r2SCAN+rVV10//rev-vdW-DF2 predicts that the reaction SiHCl3* → SiHCl2* + Cl* on Si-terminated C54-TiSi2(111) precovered with 8.8 Si per nm² (1.36 nm² cell) (remark: not checked against measurements) has a reaction energy with each species adsorbed separately of -0.57 eV.